| crystal | case | theory | remark | preferred charge state for a Fermi level at the valence band top of amorphous In<sub>3</sub>GaZn<sub>2</sub>O<sub>8</sub> [e] | thermodynamically stable charge state for E<sub>F</sub> at the a-In<sub>3</sub>GaZn<sub>2</sub>O<sub>8</sub> CBM [e] |
|---|---|---|---|---|---|
| Mg_In defect near the interface between amorphous HfO<sub>2</sub> and the amorphous In<sub>3</sub>GaZn<sub>2</sub>O<sub>8</sub> beneath it | interface 2, depth 1.1 Å into a-In<sub>3</sub>GaZn<sub>2</sub>O<sub>8</sub>, 6 oxygen neighbors | TASK | one site in one model; shallow levels aren't counted | 1 | -1 |